Simulation summary

compound & case & theory & remark & result \\
\hline
the reaction H2O* + Cl* → HCl* + OH* on Mo/N-terminated β-Mo2N(001) & - & rev-vdW-DF2 & not checked against measurements & reaction energy (each species adsorbed separately) 1.33 eV \\
reaction SiN(C(CH3)(NCH(CH3)2))(CH(CH3)2)* → iPr-amd* + Si* on Co(0001) & iPr-amd: N,N'-diisopropylacetamidinate & optB88-vdW//rev-vdW-DF2 & not checked against measurements & reaction energy (each species adsorbed separately) 0.15 eV \\
clean (0001) facet of Ru & reaction Hf(NMe2)4 → C8H23HfN4* + H* (by C-H scission; Hf(NMe2)4 = tetrakis(dimethylamido)hafnium) at a full inhibitor layer of butanal (bound by butanal → C4H7O* + ½ H2; 3.8 per nm²), slab cell with a surface area of 1.57 nm² & rev-vdW-DF2//r²SCAN+rVV10 & not checked against measurements; a product has no bond to the surface, and might desorb & reaction energy (from the separated reactants to the adsorbed products) 0.18 eV \\
splitting of CH₂OH* into co-products CH₂* and OH* on the (110) face of tungsten & - & RPBE//rev-vdW-DF2 & not checked against measurements & reaction energy (each species adsorbed separately) -1.50 eV \\
reaction cyclo[C(CH2CH3)CH2CH2CHCH]* → EtCpH* + H* on Rh(211) & EtCpH: 1-ethylcyclopentadiene & RPBE//rev-vdW-DF2 & not checked against measurements & reaction energy (each species adsorbed separately) -0.36 eV \\
reaction Ir(MeCp)* → Ir* + (MeCp)* on Ir(211) & - & r²SCAN+rVV10//rev-vdW-DF2 & this method puts whole depositions too far uphill & reaction energy (each species adsorbed separately) -0.01 eV \\
CH₂C(C)CH₂* → CH₂CC* + CH₂* on Al-terminated RuAl(100) & - & optB88-vdW//rev-vdW-DF2 & not checked against measurements & reaction energy (each species adsorbed separately) 1.05 eV \\
TiHNCl* decomposition to TiHCl* + N* on the mixed N–Ti termination of TiN(100) & - & optB88-vdW//rev-vdW-DF2 & this method puts whole depositions too far uphill & reaction energy (each species adsorbed separately) 2.91 eV \\
detachment of (CH₃)₃CN from the Mo adatom of Mo((CH₃)₃CN)* on Mo(321), with (CH₃)₃CN remaining on the surface & - & RPBE//rev-vdW-DF2 & this method puts whole depositions too far uphill & reaction energy (each species adsorbed separately) 0.20 eV \\
the reaction Si2H6* → 2 SiH3* on Ni/Si-terminated NiSi(111) & - & rev-vdW-DF2 & not checked against measurements & reaction energy (each species adsorbed separately) -1.41 eV \\
SiHBr* → SiH* + Br* on the Si-terminated NbSi₂(101̄2) surface & - & optB88-vdW//rev-vdW-DF2 & not checked against measurements & reaction energy (each species adsorbed separately) -0.62 eV \\
fluorinated β-Ga2O3(010), with 11.6 F per nm² & ligand transfer F* + GaCl3 → Cl* + GaFCl2, which hands Cl to a top Ga atom (originally bonded to 3 F and 2 O), 1.37 nm² cell & HSE06-D3(BJ)//r²SCAN+rVV10 & not checked against measurements; the ligand ends on another atom; the surface is metastable, as it has a lower form & reaction energy (from the separated reactants to the separated products) -0.02 eV; desorption energy of the gaseous product 1.44 eV \\
hydrogenated amorphous silicon carbonitride (SiCN:H) with 39% H (modelled as Si36N22C28H54) & reaction Si-CH3 + HCl → Si-Cl + CH4 of one molecule with one Si-CH3 bond, mean over 3 typical bonds & PBE0-D3(BJ) on r²SCAN+rVV10 geometries & the same calculation in r2SCAN+rVV10 missed its lab check on reaction energies; the glass is a bond-switching model; many such bonds gave no path & reaction energy (from the free gas and the empty glass, with the by-product removed to the gas, negative if favourable) -1.24 eV \\
clean InN(112̄0) surface & reaction Zn (adatom) + In (top layer) → Zn (top layer) + In (adatom) (an adatom's exchange into the top layer), lateral cell area of 1.40 nm² & rev-vdW-DF2//r²SCAN+rVV10 & not checked against measurements & reaction energy -0.46 eV \\
methylated amorphous SiO₂ with 2.8 Si-CH₃/nm² and 1.4 OH/nm² (model of SiOCH) & reaction O-H* + SiHCl3 → O-SiCl3* + H2, slab cell with a surface area of 1.45 nm² & optB88-vdW//r²SCAN+rVV10 & not checked against measurements; one patch of a glass that a learned potential made; the slab may have a lower form & reaction energy (from the separated reactants to the adsorbed products) -1.49 eV; reaction energy (from the separated reactants to the separated products) -1.36 eV; desorption energy of the gaseous product 0.13 eV \\
bare silicon (001) wafer surface, 2×1 reconstructed & reaction GeH4(g) → GeH3* + H* (dissociative adsorption) at neighbouring atoms of two dimers in one row (bare Si and bare Si), lateral cell area of 2.36 nm² & RPBE//r²SCAN+rVV10 & not checked against measurements; other bonds change too; the product isn't quite the equation's & reaction energy (from the separated reactants to the product) -1.13 eV \\
Al(CH₃)F* → AlF* + CH₃* on Al/Co-terminated CoAl(110) & - & optB88-vdW//rev-vdW-DF2 & this method puts whole depositions too far uphill & reaction energy (each species adsorbed separately) -0.14 eV \\
AlN(0001) fully covered by NH₂ and NH₃ in a 3:1 ratio, one per top Al site & reaction N-H* + HfCp2Me2 → N-Hf(C5H5)2Me* + CH4 (HfCp2Me2 = bis(cyclopentadienyl)dimethylhafnium), slab cell with a surface area of 1.00 nm² & r²SCAN+rVV10 & not checked against measurements; the polar slab has an unscreened field & reaction energy (from the separated reactants to the adsorbed products) -0.34 eV; reaction energy (from the separated reactants to the separated products) -0.12 eV; reaction energy (from the separated reactants to the separated products, with the surface annealed) -0.44 eV; desorption energy of the gaseous product 0.22 eV \\
Ti(CH₃C(CH₂)CH₃)I3* dissociation to TiI₃* and CH₃C(CH₂)CH₃* on Al-terminated Al₃Ti(110) & - & rev-vdW-DF2 & this method puts whole depositions too far uphill & reaction energy (each species adsorbed separately) -0.16 eV \\
NH₂* + O* -> NH* + OH* on Ni (111) & - & optB88-vdW//rev-vdW-DF2 & not checked against measurements & reaction energy (each species adsorbed separately) -0.13 eV \\
CuCl(110) facet & ligand transfer Cl* + CF3COOH → CF3COO* + HCl, which hands CF3COO to a top Cu atom (originally bonded to 3 Cl), A = 1.60 nm² per surface cell & HSE06-D3(BJ)//r²SCAN+rVV10 & not checked against measurements; the ligand ends on another atom; the whole slab distorted, so it may not be the real surface & reaction energy (from the separated reactants to the separated products) 0.87 eV \\
the reaction RhCl(CO)2* + SiCl3* → Rh(CO)2* + SiCl4* on Si-terminated MnP-type RhSi(011) (axes b < a < c) & - & rev-vdW-DF2 & this method puts whole depositions too far uphill & reaction energy (each species adsorbed separately) 0.75 eV \\
the reaction SiF2I2* → SiF2I* + I* on Si-terminated IrSi(011) (axes b < a < c) & - & RPBE//rev-vdW-DF2 & not checked against measurements & reaction energy (each species adsorbed separately) -1.81 eV \\
CH₃C(CH₃)NH* → CH₃C(CH₃)N* + H* on the Si-terminated Mo₃Si(110) surface & - & optB88-vdW//rev-vdW-DF2 & not checked against measurements & reaction energy (each species adsorbed separately) 0.03 eV \\